Simulation summary

With AM05, we obtain for Ti2GeN (P63/mmc, #194) a ΔHf of -1.32 eV/atom.
With SCAN, we obtain for Bi2H2ClI3 (P3m1, #156) (remark: doubtful: it includes the strain energy of another functional's geometry) a ΔHf of -0.23 eV/atom.
Calculations on SrNiSnN (P4/nmm, #129) with r2SCAN+rVV10 yield a ΔHf of -0.50 eV/atom.
Calculations on In2Al3As5 (R3m, #160) with revTPSS (remark: doubtful: it includes the strain energy of another functional's geometry) yield a ΔHf of -0.32 eV/atom.